Simulation summary

According to LDA, a neutral vacant As site (site 3 of 5) in Al2Ga3As5 (#1) (30-site supercell) (remark: doubtful: the moment doesn't fit the electron count, so bands are partly filled on this k-mesh) has a net magnetic moment of the simulation cell (spin only) of 0.752 Bohr magnetons and a largest local spin magnetic moment μ_spin of 0.171 Bohr magnetons.
According to PBE, a neutral vacant Na site in LiNa2F3 (#164) (24-site supercell) has a net magnetic moment of the simulation cell (spin only) of 1 Bohr magnetons and a largest local spin magnetic moment μ_spin of 0.125 Bohr magnetons.
According to PW91, substitutional Cl on the S site in MoWSTe3 (#156) ((0001) biaxial strain ε_∥ = +2.4% (ordered-cell indexing), 1 of 4 sublattice sites) (remark: doubtful) has a net magnetic moment of the simulation cell (spin only) of 0.250 Bohr magnetons and a largest local spin magnetic moment μ_spin of 0.114 Bohr magnetons.
At the LDA level, a neutral vacant Sc site in α-ScHO2 (#62) (32-site supercell) shows a net magnetic moment of the simulation cell (spin only) of 3 Bohr magnetons and a largest local spin magnetic moment μ_spin of 0.620 Bohr magnetons.